Computed values

cubic MgAl2O4(110) on a cubic BaO(100) substrate, fit 2 by r2SCAN+rVV10 => W_sep 1.13 J m-2, shortest distance across the interface 1.80 Å, interface dipole potential 2.14 eV
hexagonal NbSe2(0001) on a loellingite FeAs2(001) substrate by r2SCAN+rVV10 => shortest distance across the interface 2.32 Å, interface dipole potential 1.26 eV